| Formula | Symmetry | System | Theory | Remark | Result |
|---|---|---|---|---|---|
| CH₂CCH_ads → CHCCH_ads + H_ads on silicon-terminated TaSi₂(101̄2) | - | - | harmonic transition-state theory on RPBE//rev-vdW-DF2 | the surface itself rearranges | log10 of the forward rate coefficient in s⁻¹ at 200 °C 5.2; log10 of the forward rate coefficient in s⁻¹ at 300 °C 6.6; log10 of the forward rate coefficient in s⁻¹ at 400 °C 7.6; log10 of the backward rate constant in site⁻¹ s⁻¹ at 300 °C and unit coverages 5.2 |
| wurtzite AlN with Mg on 8.33% of the cation sites and Zr on 8.33% of the cation sites | - | stress-free, one quasi-random Al40Mg4Zr4N48 cell | LDA | the same calculation in r2SCAN+rVV10 missed its lab check | kt^2 12.9 % |
| (111)-oriented CdF₂ surface | - | reaction Cd(hfac)* + F* + Hhfac(g) → Cd(hfac)2* + HF(g) at a top Cd atom (originally bonded to 7 F), 1.50 nm² supercell | HSE06-D3(BJ)//r2SCAN+rVV10 | not checked against measurements | reaction energy of ligand uptake -0.06 eV |
| octafluorocyclobutane adsorbed on bare monoclinic ZrO2(-111) | - | coverage 0.75 per nm², intact | r2SCAN+rVV10 | - | minimum F-Zr distance between adsorbate F and surface Zr 2.64 Å; largest C-F bond length change, adsorbed minus free molecule 0.022 Å |
| P21/c monoclinic phase of HfO₂ with Ce dopants occupying 12.5% of cation sites | - | epitaxially strained to the (001) plane of the polar phase at 0% biaxial strain, in its own lowest-energy orientation, single Hf₂₈Ce₄O₆₄ SQS | r2SCAN | not checked against measurements | calculated band gap Eg (counting any defect levels) 2.4 eV |
| w-GaN:Sc with Sc at 25% of cation sites | - | (0001) film under 0% biaxial strain, one quasirandom Ga₃₆Sc₁₂N₄₈ supercell, lowest of the unconstrained polarization-reversal paths found, 48 f.u. reversed | LDA | not checked against measurements | barrier height for polarization switching 96.2 meV per formula unit |
| gaseous SiCpCl2 | - | name: dichloro(cyclopentadienyl)silicon | ωB97M-V//ωB97X-D3(BJ) | - | Si 3p character of the added electron's orbital in the geometry-optimised anion 34 %; Si 3s character of the added electron's orbital in the geometry-optimised anion 27 %; Cl 3p character of the added electron's orbital in the geometry-optimised anion 18 %; C 2p character of the added electron's orbital in the geometry-optimised anion 16 %; √⟨r²⟩ of the excess-electron orbital at the anion's equilibrium structure 2.0 Å |
| pristine C54-TiSi₂(001) | - | reaction MoO2Cl2 → MoOCl2* + O* at a full inhibitor layer of butanal (bound by butanal → C4H7O* + H*; 3.8 per nm²), 1.57 nm² supercell, gas pressure 10 Pa | transition-state theory on optB88-vdW//r2SCAN+rVV10 | not checked against measurements; other bonds change too; the inhibitors move aside, over an unknown barrier; the product can fall back, so it assumes a further step that takes 1 s; the slab has a lower form; with estimated vibrations | log₁₀ of the net reaction rate per surface site (s⁻¹) at 250 °C, side reactions ignored 4.2; log₁₀ of the net reaction rate per surface site (s⁻¹) at 400 °C, side reactions ignored 2.7; log₁₀ of the net reaction rate per surface site (s⁻¹) at 550 °C, side reactions ignored -0.3 |
| O-covered W(110) surface (atomic O adlayer) | - | supercell area of 1.14 nm² | RPBE//rev-vdW-DF2 | the surface itself rearranges; lies above a mixture of thinner and denser layers in rev-vdW-DF2 | adsorbate formation energy averaged over the layer, 17.6 nm⁻², with the chemical potential set by O₂(g) -2.91 eV |
| solid Cr(CO)6 | - | molecular crystal, space group Pnma, 4 formula units per primitive cell | r2SCAN-D4//rev-vdW-DF2 | the same calculation in rev-vdW-DF2 missed its lab check on differences between like compounds; melting and decomposition are ignored; this method overstates metal-organics' vapor pressures, on average over tenfold | log10(p_vap/Pa) at -50 °C -1.7; log10(p_vap/Pa) at 0 °C 1.4; log10(p_vap/Pa) at 25 °C 2.5; log10(p_vap/Pa) at 50 °C 3.5; sublimation temperature T_sub at a vapour pressure of 1 mmHg 289 K |
| Si | - | substitutional Y | r2SCAN | - | minimum Y–Si interatomic distance in charge state +1 2.70 Å; distance of the Y atom from the lattice site, charge +1 1.06 Å; minimum Y–Si interatomic distance in charge state 0 2.70 Å; distance of the Y atom from the lattice site, charge 0 1.02 Å; minimum Y–Si interatomic distance in charge state -1 2.72 Å; distance of the Y atom from the lattice site, charge -1 1.01 Å |
| skutterudite Os₄LaP₁₂ | - | crystal structure from r2SCAN | PBEsol | - | Sharvin conductance per unit area through the (001) plane 0.167 ×10¹⁵ S/m²; Sharvin conductance per unit area through the (110) plane 0.173 ×10¹⁵ S/m²; Sharvin conductance per unit area through the (111) plane 0.177 ×10¹⁵ S/m² |
| bare NiAl(110) | - | surface Al atom (bonded to 6 Ni and 4 Al, and to O of the adsorbate; 0.1 Å above the adsorbate-free surface's top heavy atom; one of 2 alike) beside intact adsorbed Cr(CO)6, coverage 1.08 per nm² | r2SCAN ΔSCF on r2SCAN+rVV10 geometries | its lab check passed, but had no case like this; its calibration, in a metal, may not carry over; at best metastable, as a reacted form is lower | Al 2p3/2 BE (vs. EF, one-point calibration to experiment) 73.02 eV |
| α-cristobalite SiO₂ (101) with a trimethylsiloxy grafting density of 2.4 nm⁻² and a surface OH density of 2.4 nm⁻² | - | C atom (bonded to 3 H and C; one of 3 alike) of intact adsorbed AlEt3, adsorbed at a surface density of 0.61 × 10¹⁴ per cm² | r2SCAN ΔSCF on r2SCAN+rVV10 geometries | not checked against measurements; one of several forms of this termination | C 1s binding energy shift relative to C bonded to 3 H and C in gas-phase AlEt3 -1.43 eV; initial-state part of the C 1s shift (relative to C bonded to 3 H and C in gaseous AlEt3) -0.62 eV; final-state (screening) part of the C 1s shift (relative to C bonded to 3 H and C in gaseous AlEt3) -0.81 eV |
| ligand substitution in water (C₂H₆O₇P₂²⁻ + [Ru(H₂O)₆]³⁺ ⇌ [Ru(C₂H₆O₇P₂)(H₂O)₄]⁺ + 2 H₂O) | - | ligand, in any protonation state: 1-hydroxyethane-1,1-diphosphonate | ωB97M-V/SMD//B3LYP-D4 with 12 explicit outer waters | this method missed its lab check; the method's mean absolute error on like measurements is 1.8 log units | binding constant expressed as log10 K at 25 °C 8.4; standard molar Gibbs energy of reaction at 25 °C -48.2 kJ/mol |
| MoOBr₃(ads) → MoOBr₂(ads) + Br(ads) on the Mo(111) surface | - | - | optB88-vdW//rev-vdW-DF2 | the same calculation in rev-vdW-DF2 missed its lab check | activation energy from the adsorbed reactant 0.02 eV |
| amorphous In-Ga-Zn oxide (In:Ga:Zn = 1:3:2) | - | O atom (bonded to 1 In, 1 Ga and 1 Zn at 1.80 to 2.11 Å), defect-free, quenched sample 4 | r2SCAN | such values missed their lab check; a learned potential made the glass | ¹⁷O C_Q 5.10 MHz; quadrupolar asymmetry 0.30 |
| solution-phase reaction Si(OH)₂(CH₃)(OSiH₃) + HF → CH₄ + SiF(OH)₂(OSiH₃) (solvent: water) | - | 1 mol dm⁻³ in pure water, undissociated forms, no explicit solvent | DLPNO-CCSD(T)/CBS//B3LYP-D4 plus ωB97M-V/SMD solvation | checked against only a few measurements; the continuum hydrates HF too weakly | change in Gibbs energy on reaction at 25 °C -134.4 kJ/mol |
| an isolated pair of neutral V and W atoms | - | lowest electronic state found, relative to the separate atoms | scalar-relativistic PBE0 | not checked against measurements | interaction potential at an internuclear distance of 0.7 Å 650.0 eV; interaction potential at an internuclear distance of 0.8 Å 365.7 eV; interaction potential at an internuclear distance of 0.9 Å 209.2 eV |
| initially bare α-MoO3(010), after replacing 3.1 O per nm² by 2 F each | - | reaction O(surface) + 2 HF(g) → 2 F(surface) + H2O(g), 1.29 nm² cell | (RPA+rSE)@PBEsol//r2SCAN+rVV10 | not checked against measurements; a rebuilt layer, which a real surface needn't reach; rSE may overbind here; the slab may be too thin | average reaction energy from zero to this coverage -0.46 eV |
| monoclinic HfO₂ | - | As incorporated on the O sublattice, on O bonded to 3 Hf at 2.08 Å on average, magnetization 0 μB per cell at charge +1 and 1 μB per cell at charge 0 | HSE06 | it has rearranged away from the named sites; one charge is never the lowest (negative U) | E(+/0) - E_VBM 3.63 eV; E_CBM - E(+/0) 2.09 eV |
| gaseous SiCl2(C2H4) | - | name: dichloro(ethylene)silicon | ωB97M-V//ωB97X-D3(BJ) | - | C 2p character of the orbital vacated on vertical ionization 56 %; Cl 3p character of the orbital vacated on vertical ionization 16 %; Si 3p character of the orbital vacated on vertical ionization 15 %; H 1s character of the orbital vacated on vertical ionization 5 %; rms radius of the orbital vacated by ionization without geometry relaxation 1.8 Å |
| HfO2/SiO2 on Si0.5Ge0.5(001) strained to Si | - | Si atom (bonded to 2 O at 1.62 to 1.65 Å and 2 Si at 2.38 to 2.40 Å; 0.3 Å into the Si0.5Ge0.5 from the Si0.5Ge0.5/SiO2 interface at the channel's lower face) in a stack | HSE06 | one small model of the interface; the alloy is an ordered stand-in | ground-state IAO charge of Si 1.08 e |
| monoclinic HfO2(001) on amorphous SiO2 | - | O atom (bonded to 2 Si at 1.64 to 1.65 Å and 1 Hf at 2.48 Å; 1.7 Å from the defect's centre; 0.7 Å into the amorphous SiO2 from the interface) at an O vacancy (charge +2; 0.2 Å into the monoclinic HfO2 from the interface) in a stack | PBEsol ΔSCF on HSE06 geometries | atoms' shifts narrowly missed their lab check; one small model of the interface; includes a wider rearrangement of the stack; atoms move off their sites; the defect has rebonded away from its first site; not converged with the cell's size; includes this model's interface dipole | O 1s XPS chemical shift from the mean line inside the monoclinic HfO₂ layer of the defect-free stack 2.18 eV; frozen-orbital (initial-state) contribution to the O 1s BE shift relative to the mean line of the defect-free monoclinic HfO₂ interior 1.05 eV; final-state term of ΔEB(O 1s) relative to the mean EB inside defect-free monoclinic HfO₂ 1.13 eV |
| Si2N2O | Cmc21 | F on O's site next to interstitial H, charge -1, spin 1/2, about Cs symmetry, nucleus: F with 2 Si at 1.90 to 1.94 Å, part of the defect, 1.9 Å from the atom with the most spin | r2SCAN on HSE06 geometries | this charge is never the stable one; in a test radical the isotropic part was over 25% off the all-electron value | Fermi contact hyperfine constant for ¹⁹F 307 MHz; anisotropic ¹⁹F hyperfine constant b (A∥ = a + 2b) 133 MHz |
| the gas-phase dissociative electron attachment e⁻ + GaH3(AsH3) → GaH2(AsH3)⁻ + H | - | - | ωB97M-V//ωB97X-D3(BJ) | not checked against measurements | thermochemical threshold at 0 K 2.32 eV |
| individual Li atom on a free-standing 1H-WSe₂ monolayer in which O occupies one Se site of the upper Se plane | - | adatom binding site reached from the lower side | r2SCAN+rVV10 | this method missed its lab check | z − z_mid, with z_mid the mid-plane of the sheet -3.17 Å |
| gaseous ZnF(OH)⁻ | - | doublet, anion of: fluoro(hydroxo)zinc | ωB97X-D3(BJ) | - | harmonic vibrational wavenumber (mode 1 of 6, in increasing order) 127 cm-1; harmonic vibrational wavenumber (mode 2 of 6, in increasing order) 294 cm-1; harmonic vibrational wavenumber (mode 3 of 6, in increasing order) 454 cm-1; harmonic vibrational wavenumber (mode 4 of 6, in increasing order) 502 cm-1; harmonic vibrational wavenumber (mode 5 of 6, in increasing order) 730 cm-1; harmonic vibrational wavenumber (mode 6 of 6, in increasing order) 3849 cm-1 |
| Cu | Fm3̄m | Ru-F complex formed by replacing two Cu atoms with one Ru and one F, cell with 108 lattice sites, actual separation 2.26 Å, nominal site separation 2.53 Å, 2 mutual host neighbours | PBEsol on rescaled r2SCAN geometries | the same calculation in r2SCAN missed its lab check on indium's pairs in Cu and Ag | binding energy (positive for attraction) -0.180 eV |
| isolated neutral Ag–Au atom pair | - | energetically most favorable electronic state identified | scalar-relativistic r2SCAN | - | energy of the next electron configuration found above the lowest at 0.4 Å separation 0.05 eV; energy of the next electron configuration found above the lowest at 0.45 Å separation 0.14 eV; energy of the next electron configuration found above the lowest at 0.5 Å separation 0.12 eV; energy of the next electron configuration found above the lowest at 1 Å separation 0.04 eV; energy of the next electron configuration found above the lowest at 1.1 Å separation 0.04 eV; energy of the next electron configuration found above the lowest at 1.2 Å separation 0.18 eV |
| low-density non-crystalline InGaZnO₄ (mass density 4.75 g/cm³) | - | In atom (bonded to 5 O; 2.66 Å from the defect) at interstitial H (charge +1; as a hydroxyl; nearest metals In at 2.5 Å, In at 2.5 Å, Zn at 2.6 Å, In at 2.7 Å and In at 2.7 Å) | HSE06 on r2SCAN geometries | such values missed their lab check, which had only other elements; a learned potential made the glass | ¹¹⁵In quadrupolar coupling constant C_Q 363 MHz |
| HF on clean Ta(110) | - | coverage 0.81 per nm², reacted: split into F (on Ta) and H (on Ta), 1 F-H bond opened | r2SCAN+rVV10 | this method missed its lab check; other products may be lower | ΔE_ads, reactive, from the gas phase (exothermic < 0) -3.36 eV |